Formula	Case	Method	Remark	Result
amorphous GeSe2	one triplet O2 molecule	transition-state theory on PBE0-D3(BJ) on r2SCAN+rVV10 geometries	not checked against measurements; a learned potential made the glass; the search can miss sites where the gas takes an electron or reacts; uncertain by an order of magnitude or more; a real film may be far more permeable; in some cells the top is approximate, as no saddle converged	log10 of the permeability coefficient in mol/(m·s·Pa) at infinite dilution and 25 °C, median over 5 simulation cells -24.0; log10 of the permeability coefficient in mol/(m·s·Pa) at infinite dilution and 200 °C, median over 5 simulation cells -20.5; log10 of the permeability coefficient in mol/(m·s·Pa) at infinite dilution and 400 °C, median over 5 simulation cells -18.7
amorphous Ga-Zn oxide (Ga:Zn = 1:2)	Zn atom (bonded to 4 O; 3.30 Å from the defect) at interstitial H (charge -1; as a hydroxyl; nearest metals Zn at 2.3 Å, Zn at 2.4 Å, Zn at 2.4 Å, Zn at 2.7 Å and Ga at 2.9 Å)	r2SCAN	such values missed their lab check; a learned potential made the glass; it may ionize in a larger cell; metals trap two of the electrons, and in HSE06 such forms are almost never as stable as charge +1; includes a lasting rearrangement of the glass	⁶⁷Zn quadrupole coupling constant (C_Q) 24.1 MHz; quadrupolar asymmetry parameter ηQ 0.60
reaction Hf(CH3)2Cp2* → Hf(CH2)(CH3)Cp2* + H* on Hf/N-terminated HfN(100)	-	rev-vdW-DF2	the barrier may be too low, as DFT didn't follow the whole path	C–H distance in the transition state, breaking bond 1.61 Å; ν_imag of the transition state (magnitude, slab frozen) 1003 1/cm; Q_ads^TS (Bader, net) -0.30 e; ZPE correction to the forward barrier -0.12 eV
amorphous InGaZnO4 (cooled at 270 K/ps)	Zn atom (bonded to 4 O; 2.76 Å from the defect) at interstitial H (charge -1; as a hydroxyl; nearest metals In at 2.4 Å, In at 2.6 Å, Zn at 2.6 Å, Zn at 2.8 Å and Ga at 2.9 Å)	r2SCAN	such values missed their lab check; a learned potential made the glass; it may ionize in a larger cell; metals trap two of the electrons, and in HSE06 such forms are almost never as stable as charge +1; includes a lasting rearrangement of the glass	⁶⁷Zn quadrupole coupling constant (C_Q) -28.0 MHz; quadrupolar asymmetry parameter ηQ 0.55